Calculated properties

YSc2InAlN5 in Imm2
functional: PBEsol
electron band mass: 0.30 m0

orthorhombic TiSiO4 in Pmc21
functional: SCAN
remark: doubtful
electron band mass: 2.48 m0